According to harmonic transition-state theory on r²SCAN+rVV10//rev-vdW-DF2, the decomposition of surface-bound CH3C(CH3)O to surface-bound CH3C(CH2)O and hydrogen adatom on Ru(0001) (remark: the same calculation in rev-vdW-DF2 missed its lab check on barriers) has a log10 of the forward rate constant in s⁻¹ (200 °C) of 11.3, a log10 of the forward rate constant in s⁻¹ (300 °C) of 11.6, a log10 of the forward rate constant in s⁻¹ (400 °C) of 11.8, a log10 of the backward rate constant in s⁻¹ (300 °C, per site at unit coverages) of 4.3 and a log10 of the reaction probability per collision from the gas (300 °C) of 0.0.